First-principles data

Task: estimate the r2SCAN meta-GGA result for an O atom (bonded to 2 In and 1 Zn; 2.42 Å from the defect) at an O vacancy (charge +2; the missing O was bonded to 1 In, 1 Ga and 1 Zn; nearest metals In at 2.2 Å, Zn at 2.2 Å, Ga at 2.8 Å, Zn at 3.1 Å and In at 3.5 Å) in low-density a-InGaZnO4 (ρ = 5.24 g/cm³) (remark: not checked against measurements; a learned potential made the glass; includes a lasting rearrangement of the glass; without the cell's charged background, about 0.2 eV higher per unit of positive charge; with the core hole its sign may differ).
Answer: initial-state oxygen 1s core-electron binding energy minus its mean value in the film without defects 0.33 eV and ΔE_B(O 1s, initial state) with respect to the same site in the defect-free cell 0.31 eV